compound; case; method; remark; shortest nonbonded N···Ti distance between adsorbate N and surface Ti [Å]; largest Δd(F-N) on adsorption [Å]
NF3 on TiN(111) with the next N layer replaced by a full layer of O; undissociated, 1.08 molecules/nm²; r2SCAN+rVV10; "an idealized termination; at best metastable, as a reacted form is lower in r2SCAN+rVV10"; 3.38; -0.002